MnCoIr6 in P4/mmm, tetragonal
functional: r²SCAN+SOC
magnetocrystalline anisotropy energy per unit volume: 4.91 MJ/m³
magnetic anisotropy energy (MAE): 1.7 meV per magnetic atom